DFT results

* LuScTaNbO₈ (space group #3): DFT (PBEsol) mixing energy relative to Lu₂TaNbO₈ and Sc₂TaNbO₈ in the P2 structure 13.65 meV/atom